Calculated properties

At the r²SCAN level, Tb3Ir4Ge13 (space group Pm-3n) shows an Ir-site V_zz of 6.25 ×10²¹ V/m², a η_Q(Ir) of 0.00, a magnitude of the Ir quadrupole coupling constant of 123 MHz and a maximum iridium nuclear quadrupole resonance (NQR) frequency of 61.6 MHz.